Computed values

At the DFT-HSE06 level, a C atom occupying a N lattice site (CN) in w-AlN (q = +5, off-site relaxation to a geometry resembling C_i + neighboring vacancy) (remark: the force constants are rough) shows a stretching force constant between C and N (the nearest N among the neighbors of C and of its starting site) of 92.7 eV/Å², a stretching force constant between C and Al (the nearest Al among the neighbors of C and of its starting site) of 8.2 eV/Å², a stretching force constant between C and Al (the 2nd nearest Al among the neighbors of C and of its starting site) of 3.4 eV/Å², a stretching force constant between C and Al (the 3rd to 4th nearest Al among the neighbors of C and of its starting site) of -0.2 eV/Å² and a stretching force constant between C and Al (the 5th nearest Al among the neighbors of C and of its starting site) of 0.2 eV/Å².